First-principles data

Calculations on CdVO3 (Pnma) (at 600 K) with r2SCAN+U yield a median free path (heat carriers) of 8.3 nm, a median speed (heat carriers) of 2.3 km/s and a median lifetime (heat carriers) of 3.5 ps.
With r2SCAN meta-GGA, we obtain for aluminum tetraoxycarbide (Al4CO4) (#36) (at a temperature of 600 K) a median free path (heat carriers) of 76 nm, a median speed (heat carriers) of 4.6 km/s and a median lifetime (heat carriers) of 15 ps.
With r2SCAN+rVV10, we obtain for TlTbTe2 (R-3m) (at 300 K) a median free path (heat carriers) of 17 nm, a median speed (heat carriers) of 1.4 km/s and a median lifetime (heat carriers) of 11 ps.
With r2SCAN meta-GGA, we obtain for ZnBeSe2 (#115) (at a temperature of 600 K) a median free path (heat carriers) of 44 nm, a median speed (heat carriers) of 2.4 km/s and a median lifetime (heat carriers) of 17 ps.
With r2SCAN meta-GGA, we obtain for SrZnAsO (#164) (at a temperature of 300 K) a median free path (heat carriers) of 64 nm, a median speed (heat carriers) of 2.5 km/s and a median lifetime (heat carriers) of 23 ps.
With r2SCAN meta-GGA, we obtain for BaMg2F6 (#123) (at a temperature of 300 K) a median free path (heat carriers) of 19 nm, a median speed (heat carriers) of 2.6 km/s and a median lifetime (heat carriers) of 6.4 ps.
Calculations on Mg2Ge3O8 (#12) (at a temperature of 600 K) with r2SCAN meta-GGA yield a median free path (heat carriers) of 32 nm, a median speed (heat carriers) of 4.6 km/s and a median lifetime (heat carriers) of 5.9 ps.
Calculations on La3ZnAlS7 (#173) (at a temperature of 600 K) with r2SCAN meta-GGA yield a median free path (heat carriers) of 15 nm, a median speed (heat carriers) of 2.3 km/s and a median lifetime (heat carriers) of 5.5 ps.